DFT (LDA) run on Zn2Bi in I41/amd finished: DOS within ~0.2 eV of EF = 0.436 states/eV per atom
PET-OMAD-S+D3(BJ) (machine-learned potential) run on In2AlSb3 in P3m1 finished: single-crystal elastic constant C44 = 19.72 GPa, Hill-averaged Poisson ratio = 0.298, empirically estimated Vickers hardness = 3.365 GPa, longitudinal wave velocity of the polycrystalline aggregate = 3.767 km/s, transverse elastic wave velocity in the polycrystal = 2.021 km/s, θD^el = 212.6 K
DFT-PBE run on tetragonal ScGaN2 in P-4m2, tetragonal finished: calculated band gap Eg = 1.8 eV
PBEsol+D3(BJ) run on H2CdO2 in P-3m1 finished: mean clamped-ion dielectric constant = 3.660, long-wavelength index of refraction (isotropic average) = 1.913, birefringence (ne − no) = -0.222 [experimental value: refractive index 1.7 (at 589 nm, along c)]
DFT (LDA) run on monoclinic GaB2N2As in Cm, monoclinic, +2.4% (001) biaxial strain, out-of-plane dimension fixed finished: conduction-band effective mass = 0.36 mₑ
DFT-PBE run on ScCo6Ge6 in P6/mmm finished: average volume per atom = 13 Å³/atom
PET-OMat-S (machine-learned potential) run on monoclinic Pt3PdGeSi3 in Pm, monoclinic (remark: without LO-TO splitting) finished: highest Γ-point phonon frequency = 378 1/cm
revPBE+D3(BJ) run on tetragonal Pb4C3Ge in P-4m2, tetragonal finished: average volume per atom = 22 Å³/atom
DFT-PBEsol run on orthorhombic MnFePtNi in Pmm2, orthorhombic, -0.5% biaxial strain parallel to (001) finished: net spin moment = 0.0 μB/atom
PBE+D3(BJ) run on Mg2ZnCl6 in C2/m finished: low-frequency dielectric constant = 6
MACE-MPA-0 (machine-learned potential) run on BaHfSi3O9 in P-6c2 finished: formation energy per atom = -3.2 eV per atom
DFT-PBE run on tetragonal TaMoC2 in P4/mmm, tetragonal finished: lowest zone-center optical phonon frequency (negative if imaginary) = 143.3 1/cm
DFT-PBE run on MgZn4O5 in R3m, -1.5% biaxial strain in the (0001) plane finished: lattice parameter a = 3.218 Å, cell parameter along the c axis = 40.37 Å, ρ = 5.033 g/cm3, mean nearest-neighbour (NN) spacing = 1.985 Å, shortest O–neighbor distance in the first coordination shell = 1.968 Å, maximum first-shell O–neighbour separation r_max = 1.995 Å
DFT-PBEsol run on trigonal HfZr2S6 in P-3m1, trigonal, -4.5% biaxial strain parallel to (0001) finished: (0001) out-of-plane strain = 14.58 %
PET-OMAD-S (machine-learned potential) run on L12 PdCu3 in Pm-3m finished: lowest zone-center optical phonon frequency (negative if imaginary) = 147.2 1/cm
DFT-PBEsol run on orthorhombic In3GaSbAs3 in Pmm2, orthorhombic, +2% (001) biaxial strain, out-of-plane dimension fixed finished: strain-induced change in total energy = 7.910 meV per atom, ⟨σ∥⟩ (tension positive) = 2.182 GPa